## hexagonal SnGe [P63/mmc]
DFT (PBEsol) results
electronic DOS in a window of about ±0.2 eV centered on the Fermi energy: 0.506 states/eV per atom
average electron speed at the Fermi level: 11.05 10⁵ m/s

## monoclinic LaYTa2O8 [P2], substitutional W impurity at the Ta site (WTa) (site 1 of 2), 1 in 4
HSE06@PBE results
theoretical largest gap near E_F: 3.424 eV
theoretical ε(lowest unoccupied) − ε(highest occupied): 1.718 eV
total spin magnetic moment of the cell: 1 Bohr magnetons
largest local spin magnetic moment μ_spin: 0.627 Bohr magnetons

## (100) tetragonal LaIr2Si2 surface [I4/mmm], 8.3 Å film
DFT (PBE) results
mean NN distance: 2.512 Å
slab thickness d between the centres of the outermost atoms: 6.843 Å
separation of the closest pair of atoms: 2.315 Å

## orthorhombic LuYB8 [Pmc21]
MACE-MPA-0 (machine-learned potential) results
Hill shear modulus: 122.8 GPa
VRH Young's modulus: 303.0 GPa
maximum phonon frequency at Γ (simulation cell): 1230 cm⁻¹